{"formula": "rs-GaN with 12.5 cation% Be and 12.5 cation% Ti", "case": "cell and ions relaxed to zero stress, single Ga36Be6Ti6N48 SQS cell", "xc": "r2SCAN+rVV10", "ECN of Ga": 5.8, "mean bond length of gallium atoms [Å]": 2.092, "ECN of Ti": 5.0, "mean bond length of titanium atoms [Å]": 2.035, "ECN of Be": 3.0, "mean bond length of beryllium atoms [Å]": 1.721}
{"formula": "Zr substituting for Cu at the (211) twin boundary in θ-CuAl2", "case": "one solute atom per 0.74 nm²", "xc": "RPBE", "remark": "not checked against measurements; a lower, rearranged form isn't counted; the solute relaxes over 1 Å off that site", "lowest segregation energy, referenced to a substitutional site in bulk CuAl2 (negative values favour segregation) [eV]": -0.98}
{"formula": "sapphire (Al2O3)", "case": "Fe in an interstitial position, charge q = 0, 2S = 2, n_def = 1×10²⁰ cm⁻³", "xc": "r2SCAN + T-matrix and Boltzmann transport", "remark": "this method missed its lab check; leaves out scattering by the defect's spin or reorientation", "mean defect-induced phonon scattering rate at 2 THz [ns⁻¹]": 5.2, "mean defect-induced phonon scattering rate at 3 THz [ns⁻¹]": 200, "mean defect-induced phonon scattering rate at 4 THz [ns⁻¹]": 250, "mean defect-induced phonon scattering rate at 6 THz [ns⁻¹]": 200, "mean defect-induced phonon scattering rate at 8 THz [ns⁻¹]": 170, "mean defect-induced phonon scattering rate at 12 THz [ns⁻¹]": 150}
{"formula": "uncovered (110) face of molybdenum", "case": "C atom (bonded to H, 2 C and Ru, and to Mo of the surface; C-C 1.44 to 1.49 Å, C-Ru 2.18 Å, C-surface Mo 2.46 Å) of intact adsorbed (benzene)(1,3-cyclohexadiene)ruthenium, coverage 0.89 × 10¹⁴ cm⁻²", "xc": "RPBE ΔSCF on r2SCAN+rVV10 geometries", "remark": "its lab check passed, but had no case like this; partly dissociated, with a bond stretched by over 18%", "C 1s core-level binding energy relative to EF (calibrated against one experimental peak) [eV]": 284.64}
{"formula": "zb-AlN supercell whose cation sublattice is 2.08% silicon and whose anion sublattice is 2.08% carbon", "case": "cell and ions relaxed to zero stress, single Al47SiCN47 SQS cell", "xc": "DFT (LDA)", "remark": "not checked against measurements", "lattice constant a [Å]": 4.343}
{"formula": "a-InGaZnO (In:Ga:Zn = 2:1:2)", "case": "Zn atom (bonded to 3 O; to 4 O without the defect; 2.65 Å from the defect) at an O vacancy holding two H (charge 0; as two H on metals; the missing O was bonded to 2 In and 1 Zn; nearest metals Zn at 2.0 Å, In at 2.1 Å, Zn at 2.9 Å, In at 3.1 Å and Zn at 3.4 Å)", "xc": "DFT (r2SCAN)", "remark": "such values missed their lab check; a learned potential made the glass; includes a lasting rearrangement of the glass", "⁶⁷Zn quadrupole coupling C_Q (eQV_zz/h) [MHz]": 46.3, "η (EFG)": 0.77}
{"formula": "monoclinic HfO2", "case": "complex formed by a Ti atom occupying a Hf lattice site and an Y atom occupying a Hf lattice site, most stable geometry for each charge state", "xc": "hybrid DFT (HSE06)", "remark": "the pair may not be bound; the supercell may bias an open shell's anisotropy; not checked against measurements", "lowest principal value of the force dipole tensor at defect charge q = -3, Fermi level at the top of the valence band (positive when it dilates the crystal) [eV]": 8.0, "elastic dipole P_mid (intermediate eigenvalue, positive for outward expansion of the crystal), charge -3, EF = VBM [eV]": 11.3, "maximum eigenvalue of the elastic dipole tensor Pij for q = -3 and EF = E_VBM (positive = expansive) [eV]": 24.2}
{"formula": "gaseous Co(iPr-amd)2", "case": "name: bis(N,N'-diisopropylacetamidinato)cobalt", "xc": "ωB97M-V without VV10//ωB97X-D3(BJ)", "total dipole moment [D]": 0.09}
{"formula": "amorphous Ga-Zn-O with Ga:Zn = 1:2", "case": "Zn atom (bonded to 4 O; 3.65 Å from the defect) at an O vacancy (charge +2; the missing O was bonded to 1 Ga and 2 Zn; nearest metals Ga at 1.9 Å, Zn at 2.6 Å, Zn at 3.0 Å, Ga at 3.0 Å and Zn at 3.6 Å)", "xc": "HSE06 on r2SCAN geometries", "remark": "such values missed their lab check; a learned potential made the glass", "⁶⁷Zn quadrupole coupling C_Q (eQV_zz/h) [MHz]": -18.3}
{"formula": "amorphous Ga-Zn oxide (Ga:Zn = 5:1)", "case": "Ga atom (bonded to 5 O; 2.39 Å from the defect) at interstitial H (charge +1; as a hydroxyl; nearest metals Ga at 2.3 Å, Ga at 2.4 Å, Ga at 2.6 Å, Zn at 2.6 Å and Ga at 3.1 Å)", "xc": "DFT (r2SCAN)", "remark": "such values missed their lab check; a learned potential made the glass", "⁷¹Ga NMR quadrupolar coupling parameter C_Q [MHz]": 7.3, "η (EFG)": 0.55}
{"formula": "a-InGaZnO (In:Ga:Zn = 1:2:1)", "case": "In atom (bonded to 6 O at 2.08 to 2.49 Å), quenched structure 7, no defects", "xc": "LAK on r2SCAN geometries", "remark": "such values missed their lab check, which had only other elements; a learned potential made the glass; the sign means little, as η is near 1", "¹¹⁵In NQCC (C_Q) [MHz]": 309}
{"formula": "S on N's site with added H near the interface of Al2O3 on GaN(0001)", "case": "4.1 Å into the GaN from interface 1, the Ga face, (0001), of GaN against Al2O3", "xc": "HISS", "remark": "one site in one model; its depth differs with its charge; the same calculation in HSE06 missed its lab check", "energy of the +2/0 transition level relative to the valence-band edge of GaN [eV]": 3.32}
{"formula": "SiO2/Si0.75Ge0.25(001) stack with the Si0.75Ge0.25 coherently strained to silicon", "case": "added O atom (bonded to 1 H at 0.96 Å and 1 Si at 1.64 Å with an angle of 119°; 0.6 Å into the amorphous SiO2 from the interface) at a Si dangling bond (backed by two Si and one Ge, a model of the Pb1 centre) with added OH (charge 0; 0.2 Å into the amorphous SiO2 from the interface) in a stack", "xc": "hybrid DFT (HSE06)", "remark": "one small model of the interface; the alloy is an ordered stand-in", "oxygen partial atomic charge (IAO scheme, ground state) [e]": -0.83}
{"formula": "the aqueous cleavage of the Si-O bond of SiF3-OSiH3 (a cluster model of SiO2) by NH2OH (by its O)", "case": "3 further explicit waters, etchant at 1 mol/L, associative path", "xc": "r2SCAN-D4/SMD//B3LYP-D4", "remark": "this method missed its lab check; in ωB97M-V/SMD it lies below a neighboring minimum, so is no barrier from that side", "Gibbs free energy of the fourth transition state (2 H transfers) relative to the separated reactants at 25 °C [kJ mol⁻¹]": 1.6, "ΔG‡ of TS5 measured from the separated reactants (H-transfer step, 25 °C) [kJ mol⁻¹]": 1.8}
{"formula": "[B(C6H5O7)(OH)]⁻(aq)", "case": "tetrahedral, singlet, ligand bound by 1 alcohol O and 2 carboxyl O, protonated at carboxyl O; ligand, in any protonation state: citrate", "xc": "ωB97M-V/SMD//B3LYP-D4 with no outer waters", "orbital energy of the HOMO [eV]": -10.137, "LUMO level (possibly a diffuse orbital) [eV]": 0.786, "implicit solvation energy [kJ mol⁻¹]": -240.5, "μ about the COM [D]": 5.20}
{"formula": "β-Ga2O3", "case": "complex formed by a Ca atom occupying a Ga lattice site and a Cl atom occupying an O lattice site, charge +2, spin 1, on the Ga site with 4 O at a mean 1.84 Å and the O site with 3 Ga at a mean 1.91 Å, about C1 symmetry, nucleus: Ga with 4 O at 1.81 to 1.89 Å, 1.89 Å from the atom with the most spin", "xc": "PBEsol on HSE06 geometries", "remark": "the isotropic part lacks core polarization", "gallium-69 contact hyperfine constant [MHz]": -25.3, "⁶⁹Ga anisotropic hyperfine parameter b (A∥ = a + 2b) [MHz]": -0.81}